We ran rVV10 on SnMoS3Te in P3m1, no. 156 and found that its wavenumber of the lowest-lying optical phonon at the Brillouin zone centre (negative if imaginary) is 19.52 cm⁻¹.
When Ta8Ge3C in P422, no. 89 is calculated with r²SCAN, the volume is 16 Å³/atom.
We ran GGA-PBEsol on In7Sn2 in P-31m (+1.6% biaxial strain in the (11-20) plane) and found that its calculated energy gap is 0.0 eV.
When PtNi3Si2 in P4mm, no. 99 is calculated with HSE, the density of states within about 0.2 eV of the Fermi energy is 0.115 states/eV per atom.
When CaAl2O4 in Fd-3m is calculated with HSE, the calculated energy gap is 5.9 eV.
We ran B1WC on TiNH in F-43m, no. 216 and found that its calculated energy gap is 1.3 eV.
We ran DFT-LDA on K2Sn2PSb in P3m1 (remark: without LO-TO splitting) and found that its highest-frequency Γ mode without LO–TO splitting is 280 cm⁻¹.
We ran PET-OMat-S (machine-learned potential) on HfMo2N in P4/nmm, no. 129 and found that its wavenumber of the lowest-lying optical phonon at the Brillouin zone centre (negative if imaginary) is 78.81 cm⁻¹.
We ran HSE on Si4C3Ge in I-42m (+0.8% uniaxial strain along [001]) and found that its calculated energy gap is 0.8 eV.
When Y4Ti4Si3Ge in I4mm is calculated with GGA-PBEsol, the volume is 20 Å³/atom.
When ordered Mg0.5Cd0.5Te in I-42d, no. 122 is calculated with PBEsol+D3, the volume is 33 Å³/atom.
We ran rMS-RPBEl on ordered Ba0.75Ca0.25 in I4/mmm, no. 139 (using the Ba3Sr cell parameters) and found that its density of states within about 0.2 eV of the Fermi energy is 1.804 states/eV per atom and its average v_F is 1.947 10⁵ m/s.